[r²SCAN+rVV10 with HSE06 band edges] Re(0001) on top of MgGa2O4(001): n-type Schottky barrier height = 1.51 eV
[r²SCAN+rVV10] cubic CdS(110)/ZnAl2O4(110): ideal work of separation = 1.05 J/m², minimum interfacial distance = 2.28 Å, interfacial dipole = -0.364 eV
[r²SCAN+rVV10 with HSE06 band edges] P63mc BeO(0001)A on R-3c Al2O3(01-12): barrier height for holes going from BeO to Al2O3 = -0.120 eV, barrier height for electrons going from Al2O3 to BeO = 1.28 eV
[r2SCAN] HoB3 in Pmc21: K_0 = 169 GPa
[HSE06 with r²SCAN's spin-orbit shift] ZrS2 on Mo0.5W0.5Se2: calculated bandgap of Mo0.5W0.5Se2 = 1.76 eV, calculated bandgap of ZrS2 = 1.98 eV
[HSE06 with spin–orbit coupling] GaP0.5As0.5/MgS, (110) orientation, at the in-plane lattice constant of Ge: barrier height for holes going from GaP0.5As0.5 to MgS = 2.51 eV, calculated bandgap of GaP0.5As0.5 = 1.64 eV, calculated bandgap of MgS = 4.53 eV
[r²SCAN+rVV10] Fm-3m CaF2(111) on I41/amd YPO4(110), fit 2: ideal work of separation = 0.970 J/m², minimum interfacial distance = 2.14 Å, interfacial dipole = -1.43 eV
[r²SCAN+rVV10] K2HgO2(101)/Rb2HgO2(110): ideal work of separation = 0.420 J/m², minimum interfacial distance = 2.58 Å, interfacial dipole = -1.05 eV
[HSE06 with spin–orbit coupling] In0.0625Ga0.9375As0.5625Sb0.4375/Al0.6875Ga0.3125As0.5625Sb0.4375, (001) orientation, at the in-plane lattice constant of InP: barrier height for electrons going from In0.0625Ga0.9375As0.5625Sb0.4375 to Al0.6875Ga0.3125As0.5625Sb0.4375 = 0.542 eV, barrier height for holes going from In0.0625Ga0.9375As0.5625Sb0.4375 to Al0.6875Ga0.3125As0.5625Sb0.4375 = 0.336 eV, calculated bandgap of In0.0625Ga0.9375As0.5625Sb0.4375 = 0.648 eV, calculated bandgap of Al0.6875Ga0.3125As0.5625Sb0.4375 = 1.53 eV
[r²SCAN+rVV10] RbI(100)/Ca3BN3(110): ideal work of separation = 0.378 J/m², minimum interfacial distance = 3.21 Å, interfacial dipole = -0.382 eV
[r²SCAN+rVV10 with HSE06 band edges] PtTeS/WSSe heterobilayer (remark: unreliable, as it has next to no gap; this method failed a lab check: barrier for holes): barrier height for holes going from WSSe to PtTeS = 1.05 eV
[r²SCAN+rVV10] TiO2(100) [P4_2/mnm]/Te(10-10): ideal work of separation = 0.347 J/m², minimum interfacial distance = 3.06 Å, interfacial dipole = 0.585 eV
[r²SCAN+rVV10] P63/mmc MoS2(0001) on R-3c Ga2O3(0001): ideal work of separation = 0.445 J/m², minimum interfacial distance = 2.68 Å, interfacial dipole = -0.592 eV
[a dielectric-dependent hybrid with spin–orbit coupling] PbTi0.75Hf0.25O3/KSb0.5Ta0.5O3, (001) orientation, at the in-plane lattice constant of BaHf0.25Ti0.75O3 (remark: this method failed a lab check: barrier for electrons): barrier height for electrons going from PbTi0.75Hf0.25O3 to KSb0.5Ta0.5O3 = 0.823 eV
[r2SCAN] MgB2C2 in Cmce: K_0 = 165 GPa
[HSE06 with spin–orbit coupling] Hg0.375Zn0.625S0.25Te0.75/MgS on ZnSe0.55Te0.45(110): barrier height for electrons going from Hg0.375Zn0.625S0.25Te0.75 to MgS = 0.732 eV, barrier height for holes going from Hg0.375Zn0.625S0.25Te0.75 to MgS = 2.33 eV, calculated bandgap of Hg0.375Zn0.625S0.25Te0.75 = 0.994 eV, calculated bandgap of MgS = 4.05 eV
[r²SCAN+rVV10 with HSE06 band edges] W(110) on top of Nb2O5(100): n-type Schottky barrier height = 0.910 eV
[r2SCAN] Ca2HfGeO6 in P2_1/c: modulus of rigidity (G) = 107 GPa, Young's modulus of elasticity = 269 GPa
[r2SCAN] Fe8Co7B2 in P4/mbm: modulus of rigidity (G) = 104 GPa, Young's modulus of elasticity = 266 GPa
[r²SCAN+rVV10] GaSe/WSSe heterobilayer: interfacial binding energy (E_b) = 14.7 meV Å⁻², interlayer distance = 3.59 Å, interfacial dipole = -0.00449 eV
[r²SCAN+rVV10] Ir(111)/Re(0001), fit 2: ideal work of separation = 5.51 J/m², minimum interfacial distance = 2.53 Å, ΔΦ (Ir relative to Re) = 0.494 eV
[r²SCAN+rVV10 with HSE06 band edges] NdSe(100) contact on SiGe(110) (remark: this method failed a lab check: a barrier's change between two metals on one substrate; 4f levels left out): n-type Schottky barrier height = 1.03 eV, p-type Schottky barrier height = -0.0185 eV
[r²SCAN+rVV10] P4/nmm PbClF(001) on Fd-3m Ge(100), fit 3: ideal work of separation = 0.412 J/m², minimum interfacial distance = 2.54 Å, interfacial dipole = 0.264 eV
[r²SCAN+rVV10] Cu(110)/fcc Co(110), fit 3: ideal work of separation = 4.73 J/m², minimum interfacial distance = 2.50 Å, ΔΦ (Cu relative to Co) = -0.0393 eV
[r2SCAN] GaAl5O9 in P-3: crystallographic density D_x = 4.44 g/cm³, formation energy with respect to competing phases = 9 meV atom⁻¹, E_coh = 6.19 eV/atom
[r²SCAN+rVV10 with HSE06 band edges] P6/mmm YGa2(10-11) on Pnma CaSnO3(001) (remark: this method failed a lab check: a barrier's change between two metals on one substrate): n-type Schottky barrier height = 0.185 eV, p-type Schottky barrier height = 4.02 eV
[r²SCAN+rVV10 with HSE06 band edges] Cr2AlC(0001) contact on BAs(110) (remark: this method failed a lab check: a barrier's change between two metals on one substrate): n-type Schottky barrier height = 1.34 eV, p-type Schottky barrier height = 0.410 eV
[r2SCAN] LaY2BiTa2O12 in P2/c: K_0 = 146 GPa
[r²SCAN+rVV10] MgO(100)/Li2S(111): ideal work of separation = 0.449 J/m², minimum interfacial distance = 2.04 Å, interfacial dipole = -0.105 eV
[r²SCAN+rVV10] Ga2Ti2O7 in C2/m, partner: Cu(001): DFT (r2SCAN+rVV10) work of adhesion to the copper (001) surface = 0.69 J/m², W_ad/W_coh with Cu(001) (r²SCAN+rVV10) = 0.17, γ_int with Cu(001) (r²SCAN+rVV10) = 2.17 J/m²
[r²SCAN+rVV10 with HSE06 band edges] ScVO4(100)/XeF2(110) interface: barrier height for holes going from ScVO4 to XeF2 = -0.0999 eV, barrier height for electrons going from XeF2 to ScVO4 = 0.160 eV
[r2SCAN] Ca3MgHf3ZrO12 in R3: modulus of rigidity (G) = 67 GPa, Young's modulus of elasticity = 173 GPa